First-principles data

Formula	System	Theory	d_min(H_ads-Ru_surf) [angstrom]	Largest C-H bond length change upon adsorption [angstrom]	Largest Si-C bond length change upon adsorption [angstrom]
SiMe4 adsorbed on Ru(0001), with a quarter layer of O in hcp hollows (2×2)	adsorbed as the whole molecule, 0.99 per square nanometre	r²SCAN+rVV10	2.00	0.030	0.026